{"formula": "Bi2NiO6", "sg": "P4_2/mnm, tetragonal", "xc": "r2SCAN+U", "formation energy [eV atom⁻¹]": -1.1}